First-principles data

* Zn$_{15}$Mg$_2$La$_2$ (R$\bar{3}$m): r2SCAN meta-GGA ħω_p 3.86 eV, Fermi-surface rms average of v$_F$ 6.37 ×10⁵ m/s, interconnect figure of merit ρλ 22.2 ×10⁻¹⁶ Ω m², smallest principal plasma frequency 3.76 eV, plasma frequency along the direction where it is highest 4.05 eV, ρ × λ (best axis) 21.4 ×10⁻¹⁶ Ω m²
* diiron silicide (Pnma): r2SCAN meta-GGA worst-axis ρ$_{0λ}$ 15.5 ×10⁻¹⁶ Ω m², spin polarization of the current 49 %
* SnHgCl$_2$ (R$\bar{3}$m): r2SCAN+rVV10 electron density-of-states effective mass 0.47 m0, effective density of states in the conduction band at 300 K 8.2e+18 cm^-3, ΔE to next CB 1.82 eV, effective mass of a hole (m*$_h$) 0.67 m0, valence band DOS mass 1.8 m0, effective density of states for holes at T = 300 K 6e+19 cm^-3
* InPd$_2$Te$_3$ (P$\bar{3}$m1): r2SCAN+rVV10 Te 5s-band center vs. E$_F$ (occupied states) -11.80 eV, number of 5p electrons per tellurium atom in filled states 4.1, Te 5p-band center vs. E$_F$ (occupied states) -3.51 eV
* PtNiS$_4$ (C2/m): r2SCAN+rVV10 C$_{abs}$/V of a small sphere in water (400–700 nm) 13 μm²/μm³, C$_{abs}$/V of a small sphere in water (700–1350 nm) 4.1 μm²/μm³
* AgRuLa$_2$C (P4/mmm): r2SCAN meta-GGA interband ε$_2$ at 0.5 eV 16, interband ε$_2$ at 0.75 eV 14, interband ε$_2$ at 1 eV 23, interband ε$_2$ at 1.25 eV 26, interband ε$_2$ at 1.5 eV 22, interband ε$_2$ at 2 eV 18
* La3In4 (Immm): r2SCAN meta-GGA number of 5p electrons per indium atom in filled states 2.2, In 5p-band center vs. E$_F$ (occupied states) -1.66 eV
* MgCr2S4 (P-3m1): r2SCAN+rVV10 hole effective mass in the ab plane 1.5 m0, hole effective mass along the c axis 2.8 m0
* Cd$_2$BiNaCl$_8$ (P2/m): HSE06 hybrid DFT calculated minimum direct band gap 4.18 eV, calculated electronic band gap E$_g$ with SOC included 3.29 eV, calculated lowest direct bandgap including spin-orbit interaction 3.42 eV
* Ag4Mo5O17 (P-1): r2SCAN shifted to the HSE06 gap long-wavelength refractive index 2.32, ion-clamped dielectric constant 5.38, index of refraction at 589 nm 2.46, long-wavelength Δn 0.121, birefringence Δn at 589 nm 0.138, Abbe coefficient 11
* VMg$_2$Cl$_6$ (C2/m): r2SCAN+U+rVV10 shifted to the HSE06 gap index of refraction at 589 nm for light polarized 36° from the c-axis 1.74, refractive index at 589 nm for light polarized at 49° to a 1.78, n (E ∥ b, λ = 589 nm) 1.78
* SnRb$_2$As$_2$ (Ibam): r2SCAN with spin–orbit coupling SOC-corrected r2SCAN band gap 1.28 eV